First-principles data

## HZO (HfZrO4) (P2_1/m)
PBE0@PBE results
computed band gap E_g: 6.97 eV